{"formula": "4-layer stack of InSe in AbbA BccB CbbC BccB stacking", "case": "stacking sequence read from the bottom up, capital letters denote anions", "xc": "rev-vdW-DF2 with spin-orbit coupling", "remark": "not checked against measurements", "ΔV (electrostatic potential averaged over atomic sites, layer 2 − layer 1, counted from the bottom) [mV]": 9.0, "ΔV (electrostatic potential averaged over atomic sites, layer 3 − layer 2, counted from the bottom) [mV]": -0.2, "ΔV (electrostatic potential averaged over atomic sites, layer 4 − layer 3, counted from the bottom) [mV]": -18.9}
{"formula": "amorphous InGaZnO4", "case": "In atom (bonded to 5 O; 2.72 Å from the defect) at interstitial H (charge -1; as H on metal; nearest metals In at 2.1 Å, In at 2.1 Å, Zn at 2.7 Å, Ga at 2.7 Å and In at 2.7 Å)", "xc": "r²SCAN", "remark": "not checked against measurements; a learned potential made the glass; usually not the lowest form at this charge; without the cell's charged background, about 0.2 eV higher per unit of positive charge; with the core hole its sign may differ", "initial-state In 1s core-level shift (CLS) from the mean In binding energy in the defect-free film [eV]": -0.28, "initial-state ΔBE(In 1s) vs. the same atom without the defect [eV]": -0.15}
{"formula": "cubic gallium arsenide", "sg": "#216", "case": "substitutional As on the Ga site at the As-core 30° Shockley partial, Burgers vector 1/6⟨112⟩, line along ⟨110⟩, glide plane (111), core structure: glide set, with its core atoms paired along the line, one defect per 16.0 Å of line", "xc": "HSE06 on r2SCAN geometries", "remark": "not checked against measurements", "thermodynamically stable defect charge state at the core, midgap Fermi level [e]": 0.00, "stable q (bulk site, EF − EV = Eg/2) [e]": 1, "+2/0 charge-state transition energy at the dislocation core, referenced to the bulk valence band edge [eV]": 0.17, "0/-2 charge-state transition energy at the dislocation core, referenced to the bulk valence band edge [eV]": 0.83, "(+2/+1) transition level above the bulk valence band maximum for the defect in bulk material [eV]": 0.50, "(+1/0) transition level above the bulk valence band maximum for the defect in bulk material [eV]": 0.86}
{"formula": "SiC", "sg": "F-43m", "case": "in shear on (111) along [1-10], other stresses relaxed", "xc": "r²SCAN", "change in volume when sheared to 21% strain [%]": -1.0, "change in volume when sheared to 24.5% strain [%]": -1.5, "change in volume when sheared to 28% strain [%]": -2.1, "change in volume when sheared to 31.5% strain [%]": -2.7, "change in volume when sheared to 35% strain [%]": -3.4, "change in volume when sheared to 38.5% strain [%]": -4.2}
{"formula": "cubic indium oxide", "case": "N atom occupying an O lattice site, ground-state structure at each charge state q", "xc": "HSE06", "remark": "the supercell may bias an open shell's anisotropy; not checked against measurements", "lower bound over defect orientations of the formation energy change per unit tensile biaxial strain in the (001) plane, defect charge 0 [meV/%]": -47, "largest (most positive or least negative) strain derivative of the formation energy among defect orientations, (001) biaxial tension, q = 0 [meV/%]": -7, "dE_f/dε for uniaxial stress ∥ [110] (ε > 0 in tension, q = 0, min. over orientations) [meV/%]": -32, "highest slope of formation energy vs. tensile strain among defect orientations, uniaxial stress along [110], charge 0 [meV/%]": 2}
{"formula": "SiH2(GeH3)-GeH3 + HF2⁻ + NH4⁺ reaction (aqueous, Si-Ge cleavage, SiGe cluster model)", "case": "1 M pre-complexed etchant, +3 explicit H2O, associative route", "xc": "ωB97M-V/SMD//B3LYP-D4", "remark": "this method missed its lab check", "free energy of the pre-reaction complex with respect to the isolated reactants at 25 °C [kJ/mol]": 27.7, "free energy of TS1 with respect to the isolated reactants at 25 °C (Si–F formation with 2 H transfers) [kJ/mol]": 78.1, "ΔG of the first intermediate (adduct) vs. separated reactants at 25 °C [kJ/mol]": 62.0, "ΔG(separated reactants → Int2) at 25 °C, with the bond cleaved and a new substituent on the central atom [kJ/mol]": 83.5, "INT3 free energy at 25 °C referenced to infinitely separated reactants (after bond scission, with a new group on the reaction center) [kJ/mol]": 76.7, "product-complex free energy at 25 °C, referenced to the free reactants [kJ/mol]": -51.7}
{"formula": "hydroxylated monoclinic HfO2 (-111) facet with 2.3 terminal OH and 2.3 μ-OH groups per nm²", "case": "C atom (in C6H17HfN2O; bonded to 3 H and N; one of 2 alike) of the adsorbed product of the step O-Hf(NEtMe)3* + H2O → O-Hf(NEtMe)2(OH)* + HNEtMe (earlier: Hf(NEtMe)4 binds at O-H and loses NEtMe as HNEtMe), surface coverage 0.76 nm⁻²", "xc": "HSE06 ΔSCF on r2SCAN+rVV10 geometries", "remark": "not checked against measurements; the product may have lower forms", "EB(C 1s) − EB(C 1s of C bonded to 3 H and one N in gaseous TEMAH) [eV]": 0.03}
{"formula": "amorphous phase of In-Ga-Zn-O with 1:1:4 cation stoichiometry", "case": "O atom (bonded to 1 In, 1 Ga and 2 Zn; 2.83 Å from the defect) at interstitial H (charge +1; as a hydroxyl; nearest metals Zn at 2.5 Å, Zn at 2.5 Å, In at 2.6 Å, Zn at 2.7 Å and In at 2.7 Å)", "xc": "LAK on r2SCAN geometries", "remark": "such values missed their lab check; a learned potential made the glass; includes a lasting rearrangement of the glass", "NQCC C_Q for ¹⁷O [MHz]": 2.49}
{"formula": "Ta4 cluster on Ir(111)", "case": "unreacted on the surface", "xc": "RPBE", "remark": "the same calculation in r2SCAN+rVV10 missed its lab check; rests on an intact structure that is metastable against reacting with the surface", "energy of the heaped or upright form less the flat-lying form [eV]": 1.06}
{"formula": "atomic H adsorbed on Ru(0001) precovered with 12.6 O per nm²", "case": "1.59 nm² cell", "xc": "rev-vdW-DF2", "remark": "this method missed its lab check on clean surfaces", "ΔE_form, H2(g) reference [eV]": -0.11}
{"formula": "cubic iron", "sg": "#229", "case": "sheared along [1-10] on (110), cell otherwise free to relax", "xc": "GGA-PBEsol", "lowest phonon frequency at 21% shear strain (small-supercell wavevectors, translational modes excluded, negative if imaginary) [THz]": 3.58}
{"formula": "intermediate of the gas-phase oxygen transfer Co(CO)3 + N2O → CoO(CO)3 + N2", "case": "doublet, with both the old and the new bonds", "xc": "PW6B95-D3(BJ)//ωB97X-D3(BJ)", "remark": "not checked against measurements; spin-contaminated", "298 K enthalpy referenced to the isolated reactants [kJ/mol]": 50.0}
{"formula": "amorphous phase of In-Ga-Zn-O with 4:1:1 cation stoichiometry", "case": "O atom (bonded to 3 In and 1 Ga; 3.88 Å from the defect) at an O vacancy holding one H (charge -1; as H on metal; the missing O was bonded to 3 In and 1 Ga; nearest metals In at 1.6 Å, In at 1.7 Å, In at 2.5 Å, In at 3.3 Å and In at 3.4 Å)", "xc": "r²SCAN", "remark": "such values missed their lab check; a learned potential made the glass; it may ionize in a larger cell; metals trap two of the electrons, and in HSE06 such forms are almost never as stable as charge +1", "NQCC C_Q for ¹⁷O [MHz]": 4.32, "asymmetry parameter η of the electric field gradient tensor": 0.20}
{"formula": "Mo thermal ALD on Mo(321) with Mo(C6H6)2 as the precursor and HCOOH as the co-reactant", "case": "doses: 10 Pa for 2 s then 100 Pa for 10 s, with 5 s purges", "xc": "a mean-field microkinetic model on RPBE//rev-vdW-DF2 (worse than guessing on published processes)", "remark": "this model missed its lab check; every site acts as a step edge in the model; the precursor already loosens a ligand as it lands; the model has no sink for the precursor's carbon, so any that stays limits growth; saturation is unsure, as dense layers rebuild the surface; no growth of Mo, with solid Mo2C favoured; that may be false, as this functional puts deposition too far uphill", "net growth per cycle of molybdenum at a deposition temperature of 100 °C [atoms/nm²]": 0.00}
{"formula": "gas-phase dissociative ionization e⁻ + Ni(CO)2(thf) → Ni(CO)(thf) + CO⁺ + 2 e⁻", "case": "thf: tetrahydrofuran", "xc": "B2GP-PLYP-D3(BJ)//ωB97X-D3(BJ)", "remark": "not checked against measurements", "thermochemical threshold at 0 K [eV]": 15.58}
{"formula": "a Si dangling bond (backed by three O) near the interface of SiO2 on Si0.5Ge0.5(001) strained to Si", "case": "3.6 Å into the amorphous SiO2 from interface 2, total charge 0, reaction: Si• + H2O → Si-OH + H", "xc": "r2SCAN + transition-state theory with a kT/h prefactor", "remark": "one path at one site in one model; an end point may not be fully relaxed; the path dips below its start; not checked against measurements", "log10(kf/s⁻¹) with zero-point energy correction at 125 °C": 10.7, "log10(kf/s⁻¹) with zero-point energy correction at 400 °C": 11.8}